We ran DFT-r2SCAN on La3PdGe2 (Pnma) and found that its field gradient Vzz (Pd) is 20.4 ×10²¹ V/m², its field gradient's asymmetry (Pd) is 0.19, its quadrupole coupling size (Pd) is 326 MHz and its highest NQR line (Pd) is 97.1 MHz.

When Ba2AgZn4Al3 (P-4m2) is calculated with DFT-r2SCAN, the interband ε2 (3 eV) is 11 and the interband ε2 (5 eV) is 4.1.

When Sr3Ag9Al2 (Immm) is calculated with DFT-r2SCAN, the absorption of a small sphere in water (400 to 700 nm) is 27 μm²/μm³ and the absorption of a small sphere in water (700 to 1350 nm) is 3.8 μm²/μm³.

When CaRuO3 (Pnma) is calculated with DFT-r2SCAN, the permittivity at 633 nm (ε1) is 5.9 and the permittivity at 633 nm (ε2) is 1.4.